Q: What does GGA-PBEsol give for Ba2LaAuO6 (space group Fm-3m)?
A: The shear modulus (Hill average) is 53.59 GPa, the Young's modulus (Hill average) is 141.7 GPa, the elastic constant C11 is 269.9 GPa, the elastic constant C12 is 63.80 GPa and the elastic constant C44 is 33.48 GPa.

Task: estimate the HSE result for NbRuNiAl (space group I-4m2) (at 4 GPa).
Answer: density of states within about 0.2 eV of the Fermi level 0.107 states/eV per atom

Q: What does HSE give for CsK2Au3 (space group P4/mmm) (on the lattice of CsRb2Au3)?
A: The computed band gap is 0.30 eV.

Q: What does GGA-PBEsol give for Sn5Ge4Si (space group Imm2)?
A: The transverse speed of sound in a polycrystal is 2.283 km/s and the elastic Debye temperature is 248.8 K.

Task: estimate the BEEF-vdW result for CuNiSn4 (space group P4/mmm, tetragonal).
Answer: density of states within about 0.2 eV of the Fermi level 0.390 states/eV per atom

Task: estimate the r²SCAN result for B2MoTi2 (space group P4/mbm, tetragonal).
Answer: density 6.184 g/cm³, mean distance to the nearest neighbour 2.168 Å, lattice constant a 6.021 Å, lattice constant c 3.160 Å and mean distance from the Mo site to its 12 nearest neighbours 2.628 Å

Task: estimate the r²SCAN result for C2NTi3 (space group P-3m1, trigonal).
Answer: elastic constant C33 561.8 GPa, elastic constant C44 210.2 GPa, Poisson's ratio (Hill average) 0.194, longitudinal speed of sound in a polycrystal 10.47 km/s, transverse speed of sound in a polycrystal 6.451 km/s and elastic Debye temperature 986.5 K

Task: estimate the GGA-PBEsol result for Fe4HfPd (space group F-43m, cubic) (shear strain of +4.5% between the [110] and [001] directions).
Answer: density of states within about 0.2 eV of the Fermi level 0.985 states/eV per atom, spin polarisation near the Fermi level -20.54 %, largest spin moment on one atom 2.029 μB, energy relative to the unstrained cell 8.920 meV/atom and shear stress 5.006 GPa

Task: estimate the GGA-PBEsol result for InMn2Sn (space group P4/mmm, tetragonal) (remark: not the ground state).
Answer: computed band gap 0.00 eV

Q: What does r²SCAN give for NbAsS (space group Immm) (remark: without LO-TO splitting)?
A: The top optical phonon is 313 cm-1.

Task: estimate the GGA-PBEsol result for HfPdSc2 (space group P4/mmm, tetragonal) (lattice fixed to that of Sc2HfCu).
Answer: resistivity from phonons at 300 K (in the basal plane) 33.49 μΩ cm, resistivity from phonons at 300 K (along c) 50.39 μΩ cm, electron-phonon coupling constant λ 0.678 and electrons' mean free path at 300 K 3.200 nm

Task: estimate the GGA-PBEsol result for CoTa2V3 (space group R-3m, rhombohedral).
Answer: energy of formation -0.19 eV/atom